1. orthorhombic YMnAl2 intermetallic (space group Cmcm): r²SCAN ρλ along the worst axis 23.6 ×10⁻¹⁶ Ω m², transport spin polarization P_t -3 %
2. TaFe2Rh (space group P4/mmm): r²SCAN ρλ along the worst axis 13.1 ×10⁻¹⁶ Ω m², transport spin polarization P_t -56 %
3. tetragonal barium tin telluride BaSn2Te4 (space group I422): r2SCAN+rVV10 ρλ along the worst axis 70.9 ×10⁻¹⁶ Ω m²
4. rhombohedral hafnium gold phosphide Hf2AuP (space group R-3m): r²SCAN ρλ along the worst axis 27.6 ×10⁻¹⁶ Ω m²